Q: What does PBEsol give for a substitutional Bi impurity at the Sb site (BiSb) in Hf₃Sb (space group P1) (1 in 8)?
A: The substitution energy is 1.10 eV.

Q: What does PBEsol give for Pd substituting for Si in Si2CN4 (space group Pc) (1 in 8) (remark: doubtful: it relaxed to a cell whose proportions differ from the given one's by over 8%)?
A: The substitution energy is 7.48 eV.